Computed values

With DFT-LDA, we obtain for Ti3FeIr2 (P4/mmm) (remark: doubtful: it includes the strain energy of another functional's geometry) an enthalpy of formation of -0.75 eV/atom.